DFT (r2SCAN) run on NbN in P-6m2, dissolved Ru, rich limits set by the pure elements or spontaneous vacancies, ignoring other compounds (remark: this method missed its lab check) finished: equilibrium activation energy of diffusion by Nb vacancies, from its most stable site (Nb-rich) = 5.72 eV, equilibrium activation energy of diffusion by Nb vacancies, from its most stable site (N-rich) = 3.06 eV